Simulation summary

formula; symmetry; case; theory; remark; E_f [eV]
Cd2STe; R3m; point defect Cu_{i}[0], pure-element reservoirs, 48-atom supercell; PBEsol; -; 1.48
Pb4S3Te; Pm; neutral Te-on-S antisite (site 1 of 3), 32-atom cell, from the pure elements; SCAN; doubtful: it includes the strain energy of another functional's geometry; 0.47
AlAuHf; P-6m2; point defect V_{Au}[0], pure-element reservoirs, 36-atom supercell; PBEsol; -; 2.74
Sn3Pb4Se2Te5; Cm; point defect V_{Te}[0] (site 3 of 5), pure-element reservoirs, 42-atom supercell; HSE06; doubtful: it includes the strain energy of another functional's geometry; 2.18